Simulation summary

Q: What does DFT-r2SCAN give for Ru4IrCoSi2 (P-4m2, tetragonal) (on the lattice of Fe4IrCoSi2)?
A: The DOS within ~0.2 eV of EF is 0.790 states/eV per atom, the spin polarization P close to the Fermi level is 3.31 % and the maximum atom-resolved spin moment is 1.689 μ_B.